DFT results

KInS2 (R-3m) was studied in DFT (r2SCAN), where its in-plane (ab) electron effective mass equals 0.26 m_e and its conduction-band effective mass along c equals 0.37 m_e.
Within DFT (r2SCAN), Sr2La2O5 (Cmce) is found to have a CBM effective mass of 1.40 m_e.
Li₃Tb₂HoSe₆ (C2/m) was studied in DFT (r2SCAN), where its hole effective mass m_h* normal to the (001) plane equals 0.35 m_e, its a-axis hole mass m_h,a equals 1.9 m_e and its effective hole mass parallel to b equals 1.9 m_e.
TlPO₃ (P4̄2₁c) was studied in DFT (r2SCAN), where its calculated direct band gap with SOC equals 3.69 eV.